Simulation summary

When W2Re4B3 (Ima2) is calculated with r2SCAN+rVV10, the volume is 11.7 Å³ per atom. When HgNiO4Pt (P4122, tetragonal) is calculated with r2SCAN+U, the net magnetic moment is 0.00 μB per atom. We ran r2SCAN meta-GGA on OSc2 (Fd-3m, cubic) and found that its volume is 15.5 Å³ per atom. We ran r2SCAN meta-GGA on HfO8Pt6 (Fm-3m, cubic) and found that its volume is 14.6 Å³ per atom. When LiSb9Sr9Zn4 (Pmc21, orthorhombic) (spin polarization neglected) is calculated with r2SCAN+rVV10, the volume is 30.4 Å³ per atom. When S2Se6 (P21/c, monoclinic) is calculated with r2SCAN meta-GGA, the bulk modulus is 6 GPa. When the (11-2) surface of NiMnIn2O6 (P21/c) is calculated with r2SCAN+U, the surface energy is 1.48 J/m². We ran r2SCAN meta-GGA on AgAsSb2 (P4mm, tetragonal) and found that its net magnetic moment is 0.00 μB per atom.